formula; space group; case; functional; remark; result
monoclinic ZrO2; P21/c; C on O's site next to Nb on Zr's site, charge -1, on the O site with 4 Zr at 2.15 to 2.27 Å; r2SCAN meta-GGA; -; net atomic charge from Bader analysis for one O atom 5.1 Å from the center of the defect -1.30 e
hexagonal NV; P-6m2, No. 187; vacancy-mediated migration of Si, substituting for V, as a complex with a vacant V site; r2SCAN meta-GGA; "not checked against measurements; a structure wasn't relaxed in its final electronic state; activation energies built on it missed their lab check"; "migration barrier within the (001) plane 2.77 eV; Em (3D), upper bound 3.35 eV; E_saddle,max (solute hops) − E_min (solute–vacancy pair) 0.87 eV"